Calculated properties

Crystal; Case; Theory; Shortest central atom–ligand distance d(Ta–O) [angstrom]; Largest Ta–O separation between centre and ligand [angstrom]; Smallest angle between two Ta–O bonds at the same Ta atom [deg]; Largest ∠O–Ta–O [deg]
gaseous TaO(OH)(OtBu)2; name: bis(tert-butoxo)(hydroxo)oxotantalum; ωB97X-D3(BJ); 1.728; 1.923; 109; 110